DFT results

α-quartz SiO2(10-10) with 7.6 vicinal silanols per nm², surface O atom (bonded to 2 Si; 1.6 Å below the surface's top heavy atom; one of 5 alike)
functional: r2SCAN+rVV10
shortest O–Si bond length: 1.61 angstrom
maximum O–Si bond length: 1.63 angstrom

bare (010) surface of NiSi (space group Pnma, b < a and b < c), O atom (bonded to 2 Si and Ni of the surface) of reacted O3 (split into O (on Si) and 2 × O (on Ni and Si)), surface coverage 0.89 nm⁻²
functional: r2SCAN+rVV10
remark: the thin slab distorts; the surface is metastable, as it has a lower form; other products may be lower
length of the shortest bond from oxygen to surface silicon: 1.71 angstrom
max. O-Si bond length (adsorbate-substrate): 1.74 angstrom
O–Ni bond length to the surface: 2.15 angstrom
vertical position with respect to the top non-H surface atom prior to adsorption: 1.0 angstrom